| Compound | Case | Theory | Remark | Result |
|---|---|---|---|---|
| TiO₂(101) (anatase, clean surface) | ordered monolayer of the thiol C4H10S (R-SH → RS* + H*, R = butyl, H* on a surface anion), 5.17 molecules per nm², 2 per cell | r2SCAN+rVV10 on rev-vdW-DF2 geometries | this kind of calculation missed its lab check; such changes were mostly too negative; protons moved, so the layer isn't quite the equation's product | ΔΦ (vacuum level shift, no band bending) -1.35 eV |
| clean (100) facet of TiN | ordered monolayer of the carboxylic acid C9H18O2 (R-COOH → RCOO* + ½ H2, R = octyl), 3.2 molecules per nm², 2 per cell | rev-vdW-DF2 | this kind of calculation missed its lab check; such changes were mostly too negative | work function difference (coated minus uncoated) 0.16 eV |
| clean ruthenium (0001) surface | ordered monolayer of the phosphonic acid C10H6F17O3P (R-PO(OH)2 → RPO3* + H2, R = 1H,1H,2H,2H-perfluorodecyl), 2.65 molecules per nm², 1 per cell | BEEF-vdW on rev-vdW-DF2 geometries | this kind of calculation missed its lab check; such changes were mostly too negative | work function difference (coated minus uncoated) 0.90 eV |
| clean copper (111) surface | ordered monolayer of the phosphonic acid C8H19O3P (R-PO(OH)2 → RPO3H* + ½ H2, R = octyl), 5.21 molecules per nm², 2 per cell | optB88-vdW on rev-vdW-DF2 geometries | this kind of calculation missed its lab check; such changes were mostly too negative; noisy by about 0.05 eV | work function difference (coated minus uncoated) -1.23 eV |
| clean tungsten (110) surface | ordered monolayer of the phosphonic acid C12H27O3P (R-PO(OH)2 → RPO3* + H2, R = dodecyl), 3.54 molecules per nm², 1 per cell | optB88-vdW on rev-vdW-DF2 geometries | this kind of calculation missed its lab check; such changes were mostly too negative; noisy by about 0.05 eV | work function difference (coated minus uncoated) -1.57 eV |
| clean (111) facet of Cu₂O | ordered monolayer of the alcohol C4H10O (R-OH → RO* + H*, R = butyl, H* on a surface anion), 3.23 molecules per nm², 1 per cell | BEEF-vdW on rev-vdW-DF2 geometries | this kind of calculation missed its lab check; such changes were mostly too negative; a non-stoichiometric surface may be more stable; protons moved, so the layer isn't quite the equation's product; includes a rearrangement of the surface | ΔΦ (vacuum level shift, no band bending) -1.84 eV |
| clean molybdenum (110) surface | ordered monolayer of the phosphonic acid C8H19O3P (R-PO(OH)2 → RPO3H* + ½ H2, R = octyl), 4.09 molecules per nm², 2 per cell | BEEF-vdW on rev-vdW-DF2 geometries | this kind of calculation missed its lab check; such changes were mostly too negative | work function difference (coated minus uncoated) -2.27 eV |
| bare monoclinic ZrO2(-111) | ordered monolayer of the phosphonic acid C12H27O3P (R-PO(OH)2 → RPO3H* + H*, R = dodecyl, H* on a surface anion), 4.51 molecules per nm², 2 per cell | BEEF-vdW on rev-vdW-DF2 geometries | this kind of calculation missed its lab check; such changes were mostly too negative; a proton has passed between the heads, so the equation gives their average form | ΔΦ (vacuum level shift, no band bending) -0.95 eV |
| α-quartz SiO2(0001) with 9.7 geminal silanols per nm² | ordered monolayer of the aminosilane C22H49NSi (O-H* + R-SiMe2(NMe2) → O-SiMe2R* + HNMe2, R = octadecyl), 3.25 molecules per nm², 2 per cell | optB88-vdW on rev-vdW-DF2 geometries | this kind of calculation missed its lab check; such changes were mostly too negative | ΔΦ (vacuum level shift, no band bending) -1.25 eV |
| clean (001) surface of monoclinic HfO₂ | ordered monolayer of the phosphonic acid C10H6F17O3P (R-PO(OH)2 → RPO3H* + H*, R = 1H,1H,2H,2H-perfluorodecyl, H* on a surface anion), 1.9 molecules per nm², 1 per cell | rev-vdW-DF2 | this kind of calculation missed its lab check; such changes were mostly too negative; protons moved, so the layer isn't quite the equation's product; includes a rearrangement of the surface; the reference surface relaxed to a lower form | ΔΦ (vacuum level shift, no band bending) -0.81 eV |
| clean cobalt (0001) surface | ordered monolayer of the thiol C4H10S (R-SH → RS* + ½ H2, R = butyl), 3.81 molecules per nm², 1 per cell | rev-vdW-DF2 | this kind of calculation missed its lab check; such changes were mostly too negative | work function difference (coated minus uncoated) -1.90 eV |
| bare Ag(111) | ordered monolayer of the thiol C12H10S (R-SH → RS* + ½ H2, R = biphenyl-4-yl), 4.63 molecules per nm², 2 per cell | BEEF-vdW on rev-vdW-DF2 geometries | this kind of calculation missed its lab check; without the metal adatoms that real thiolates bind; such changes were mostly too negative | work function difference (coated minus uncoated) -0.47 eV |